With GGA-PBEsol, we obtain for rhombohedral aluminum selenide in R-3c (keeping the Al2S3 lattice) a hole conductivity effective mass (directional harmonic mean) of 0.445 m_0. With revPBE, we obtain for trigonal Ga2Al3BN6 in P3m1 a hole conductivity effective mass (directional harmonic mean) of 0.780 m_0. With GLLB-SC, we obtain for Cd3Be3S5Se in P3m1 (-1% uniaxial strain along [0001]) a hole conductivity effective mass (directional harmonic mean) of 0.654 m_0. Calculations on trigonal LiMgAlF6 in P312 with GGA-PBE (remark: doubtful) yield a hole conductivity effective mass (directional harmonic mean) of 2.485 m_0. Calculations on rhombohedral Pb2HfTiO6 in R3m with PBEsol+U yield a hole conductivity effective mass (directional harmonic mean) of 0.633 m_0. With optB88-vdW, we obtain for Zn3SSeTe in Imm2 a hole conductivity effective mass (directional harmonic mean) of 0.247 m_0. Calculations on orthorhombic Ba4Ti2PtO10 in Cmce (+3% axial strain along [010] at fixed cross-section) with GGA-PBE (remark: doubtful) yield a hole conductivity effective mass (directional harmonic mean) of 2.491 m_0. Calculations on a two-dimensional (2D) nanosheet of MnBiSbTe4 with GGA-PBE yield a hole conductivity effective mass (directional harmonic mean) of 0.391 m_0 and a max. atomic spin moment m_s of 4.084 μ_B. With GGA-PBEsol, we obtain for CaTi2SnO6 in Fm-3m (remark: doubtful) a hole conductivity effective mass (directional harmonic mean) of 0.651 m_0. Calculations on tetragonal CsRbBa2Cl6 in P4/mmm with PW91 (remark: doubtful) yield a hole conductivity effective mass (directional harmonic mean) of 2.857 m_0. With r²SCAN, we obtain for hexagonal Sc2GaAlO6 in P-6m2 (-3.6% biaxial strain parallel to (0001), zero out-of-plane strain) a hole conductivity effective mass (directional harmonic mean) of 1.246 m_0, a total energy per atom referenced to zero strain of 48.07 meV per atom and an average in-plane stress (tensile positive) of -21.16 GPa. With MS2, we obtain for Ga6AlP2As5 in Cm a hole conductivity effective mass (directional harmonic mean) of 0.165 m_0. With r²SCAN, we obtain for monoclinic ZnHfO3 in Cm a hole conductivity effective mass (directional harmonic mean) of 2.722 m_0. With PBEsol+D3(BJ), we obtain for hexagonal InGaSe2 in P-6m2 (+1.6% biaxial strain parallel to (0001)) (remark: doubtful: the gap is so narrow that the bands may be inverted) a hole conductivity effective mass (directional harmonic mean) of 0.102 m_0. With LDA, we obtain for a sheet of SnMgO2 (-2% biaxial strain in its plane) (remark: doubtful: it relaxed to a cell whose proportions differ from the given one's by over 8%) a hole conductivity effective mass (directional harmonic mean) of 1.504 m_0, a total energy per atom referenced to zero strain of 5.703 meV per atom and a mean in-plane 2D stress (positive = tensile) of -3.639 N/m. With GGA-PBE, we obtain for gamma-tin nitride (P = 9 GPa) (remark: doubtful) a hole conductivity effective mass (directional harmonic mean) of 0.824 m_0.